DFT results

With DFT (PBEsol), we obtain for Lu3Li2NaS6 [C2/m] (remark: doubtful) an electron effective mass m* of 0.44 m_0.